DFT results

Formula, Case, Theory, Remark, "W 4f7/2 core-level binding energy (CLBE, Fermi-level reference, aligned to one measured peak) [eV]", Binding energy offset of the tungsten 4f7/2 photoemission peak from the substrate's own peak [eV], ΔBE_initial(W 4f7/2) vs. substrate peak [eV], "W 4f7/2 XPS shift due to final-state effects, measured from the substrate's own peak [eV]"
bare W(110), "surface W atom (bonded to 10 W, and to Ti of the adsorbate; level with the adsorbate-free surface's top heavy atom; one of 2 alike) beside the adsorbed product of the step TiCl2* → TiCl* + Cl* (earlier: TiCl4 dissociates at its bond to Cl, then the fragment gives Cl to the face), coverage 0.88 per nm²", r2SCAN ΔSCF on r2SCAN+rVV10 geometries, "its lab check passed, but had no case like this; the product may have lower forms", 30.89, -0.50, -0.45, -0.05